[r2SCAN with HSE06 band edges] Al2O3–crystalline W3Zr interface, with 2 interfacial O atoms per nm² (remark: a learned potential made the glass; doubtful): φ_Bp = 4.374 eV
[r2SCAN meta-GGA] ZnO(0001)–ScGa2 interface: interface energy = -2.24 J/m2
[r2SCAN+rVV10 with HSE06 band edges] Pn-3m SiC2N4(110) on F-43m ScPdSb(110): valence-band edge of the film above that of the substrate = -1.78 eV, conduction-band edge of the film above that of the substrate = 3.38 eV
[r2SCAN with HSE06 band edges] 4H-SiC(0001)–SrGe interface (remark: this method failed its lab check): φ_Bn = 0.63 eV, φ_Bp = 2.50 eV